Computed values

| formula | system | functional | remark | ΔE_elec(triplet − singlet) [eV] |
|---|---|---|---|---|
| gaseous Cu(O2CH)2⁺ | singlet, cation of: bis(formato)copper | ωB97M-V//ωB97X-D3(BJ) | - | 0.43 |
| gaseous ZrCl2(OMe)⁻ | singlet, anion of: dichloro(methoxo)zirconium | ωB97M-V//ωB97X-D3(BJ) | - | 0.27 |
| gaseous Rh(NMe2)2⁻ | singlet, anion of: bis(dimethylamido)rhodium | r²SCAN-D4//ωB97X-D3(BJ) | a ground state's spin is unsure | 0.11 |
| gaseous ZrO | name: zirconium monoxide | r²SCAN-D4//ωB97X-D3(BJ) | a ground state's spin is unsure | -0.09 |
| gaseous Ta(NEt2)2⁺ | singlet, rearranged, cation of: bis(diethylamido)tantalum | B2GP-PLYP-D3(BJ)//ωB97X-D3(BJ) | a ground state's spin is unsure | 0.04 |
| gaseous RuEt(CO)⁻ | singlet, anion of: carbonyl(ethyl)ruthenium | r²SCAN-D4//ωB97X-D3(BJ) | a ground state's spin is unsure | 0.18 |
| gaseous Te(NMe2)⁺ | singlet, cation of: (dimethylamido)tellurium | r²SCAN-D4//ωB97X-D3(BJ) | - | 0.07 |
| gaseous ZrCl2(OEt)⁻ | singlet, anion of: dichloro(ethoxo)zirconium | PBE0-D3(BJ)//ωB97X-D3(BJ) | - | 0.09 |
| gaseous Nb(OMe)3 | name: trimethoxoniobium | PBE0-D3(BJ)//ωB97X-D3(BJ) | - | 0.11 |
| gaseous PtBr(CO)⁺ | singlet, cation of: bromo(carbonyl)platinum | r²SCAN-D4//ωB97X-D3(BJ) | - | 0.49 |
| gaseous WSF3⁻ | singlet, anion of: trifluorosulfidotungsten | B2GP-PLYP-D3(BJ)//ωB97X-D3(BJ) | - | 0.32 |
| gaseous Ir(C2H4)(CO)⁺ | singlet, cation of: carbonyl(ethylene)iridium | B2GP-PLYP-D3(BJ)//ωB97X-D3(BJ) | - | 0.65 |
| gaseous Mo(iPrCp)2H⁺ | singlet, rearranged, cation of: hydridobis(isopropylcyclopentadienyl)molybdenum | r²SCAN-D4//ωB97X-D3(BJ) | a ground state's spin is unsure | 0.00 |
| gaseous Ru(CO)2(CNMe) | name: dicarbonyl(methyl isocyanide)ruthenium | r²SCAN-D4//ωB97X-D3(BJ) | - | 0.30 |
| gaseous MoCl5(SMe2)⁺ | singlet, cation of: pentachloro(dimethyl sulfide)molybdenum | ωB97M-V//ωB97X-D3(BJ) | a ground state's spin is unsure | -0.01 |
| gaseous HfCl2 | name: hafnium dichloride | r²SCAN-D4//ωB97X-D3(BJ) | - | 0.20 |
| gaseous RuO2F⁻ | singlet, anion of: fluorodioxoruthenium | B2GP-PLYP-D3(BJ)//ωB97X-D3(BJ) | - | 0.33 |
| gaseous ZrOI⁻ | singlet, anion of: iodooxozirconium | ωB97M-V//ωB97X-D3(BJ) | spin-contaminated | 0.15 |
| gaseous IrO2(OH)2⁻ | singlet, anion of: dihydroxodioxoiridium | B2GP-PLYP-D3(BJ)//ωB97X-D3(BJ) | - | 0.68 |
| gaseous Ir(dmae)2⁺ | singlet, cation of: bis(2-dimethylaminoethoxo)iridium | B2GP-PLYP-D3(BJ)//ωB97X-D3(BJ) | - | 0.60 |
| gaseous Hf(EtCp)(NMe2) | name: (dimethylamido)(ethylcyclopentadienyl)hafnium | r²SCAN-D4//ωB97X-D3(BJ) | - | -0.01 |
| gaseous HfMe2 | name: dimethylhafnium | ωB97M-V//ωB97X-D3(BJ) | the spin-orbit correction may lower a closed shell slightly too much | 0.55 |
| gaseous Cu(NMe2)2⁺ | singlet, cation of: bis(dimethylamido)copper | B2GP-PLYP-D3(BJ)//ωB97X-D3(BJ) | a ground state's spin is unsure | 0.05 |
| gaseous PtCl(CO)⁺ | singlet, cation of: carbonylchloroplatinum | r²SCAN-D4//ωB97X-D3(BJ) | - | 0.51 |
| gaseous Rh(O2CH)2⁻ | singlet, anion of: bis(formato)rhodium | r²SCAN-D4//ωB97X-D3(BJ) | - | 0.17 |
| gaseous Ti(OtBu)3⁻ | singlet, anion of: tris(tert-butoxo)titanium | PBE0-D3(BJ)//ωB97X-D3(BJ) | - | 0.12 |
| gaseous TaF2Cl2⁻ | singlet, anion of: dichlorodifluorotantalum | PBE0-D3(BJ)//ωB97X-D3(BJ) | - | 0.14 |
| gaseous NbO(OH)2⁻ | singlet, anion of: dihydroxooxoniobium | PBE0-D3(BJ)//ωB97X-D3(BJ) | - | 0.28 |
| gaseous ZrMe3⁻ | singlet, anion of: trimethylzirconium | ωB97M-V//ωB97X-D3(BJ) | - | 0.33 |
| gaseous Hf(MeCp)(NMe2)2⁻ | singlet, anion of: bis(dimethylamido)(methylcyclopentadienyl)hafnium | PBE0-D3(BJ)//ωB97X-D3(BJ) | more diffuse functions might bind the anion more | 0.27 |
| gaseous WO2Me⁻ | singlet, anion of: methyldioxotungsten | r²SCAN-D4//ωB97X-D3(BJ) | - | 0.26 |